| crystal | symmetry | case | theory | mean phonon thermal conductivity κph at 300 K from r2SCAN (van der Waals interactions included for layered and chain compounds) [W/mK] | smallest eigenvalue of the κL tensor at 300 K (r2SCAN-BTE) [W/mK] | κL,max/κL,min at 300 K (r2SCAN, BTE) | mean relative phonon linewidth at 300 K (BTE, r2SCAN) [%] | fraction of the phonon thermal conductivity carried by interband tunneling at 300 K (r2SCAN BTE) [%] |
|---|---|---|---|---|---|---|---|---|
| HfCl2 | P63/mmc | temperature: 300 | Boltzmann equation in r2SCAN+rVV10 | 47.2 | 1.62 | 43.30 | 0.32 | 0.10 |